RuCoNiAl, slab model of the (100) surface, film thickness ~7 Å
functional: DFT-r2SCAN
remark: doubtful
work function: 4.50 eV

tetragonal Pd7GaAs2 (1 0 0) in I4/mmm, No. 139, 5.9 Å thick layer
functional: DFT-PBEsol
work function: 4.60 eV

tetragonal CaZn4Al2 (1 0 1) in I4/mmm, No. 139, 8.2 Å thick layer
functional: optB86b-vdW
work function: 4.49 eV

orthorhombic Co6Ni3Cu (0 1 0) in Amm2, No. 38, 12.3 Å thick layer
functional: DFT-HSE06
work function: 4.25 eV

orthorhombic SrY3In2 (1 1 0) in Pmc2_1, No. 26, 4.7 Å thick layer
functional: DFT-HSE06
work function: 3.21 eV

YPd2Sb, slab model of the (11-20) surface, thickness ≈ 11 Å, indices referred to the ordered cell, Ag substituted for the outermost Pd
functional: BLYP
work function: 3.71 eV

orthorhombic TaCoTe5 in Cmcm, No. 63, atomically thin sheet, 1L
functional: rVV10
work function: 4.99 eV

orthorhombic TaRh2 (0 0 1) in Pnma, No. 62, 12.3 Å thick layer
functional: DFT-r2SCAN
work function: 4.23 eV

CrCoP in Pnma, (010) surface, 7.0 Å film
functional: DFT-r2SCAN
remark: doubtful
work function: 4.59 eV

Sr2ZnGa2 in C2/m, (010) surface, 4.7 Å film
functional: DFT-PBEsol
work function: 2.62 eV

SrNiIn4 in Cmcm, (110) surface, 12.9 Å film
functional: r²SCAN+rVV10
work function: 3.53 eV

CoCuSn4, slab model of the (11-20) surface, thickness ≈ 9 Å, indexed as {110} in the underlying cubic cell, In substituted for the outermost Sn
functional: DFT-HSE06
work function: 4.27 eV